{"formula": "CdI2-type PtSe₂", "case": "-4.5% biaxial strain parallel to (0001)", "xc": "LDA+SOC", "calculated E_gap [eV]": 0.00, "experiment": "PtSe2 (1T, P-3m1): band gap = 0.62 eV (film, bilayer, scanning tunneling spectroscopy)"}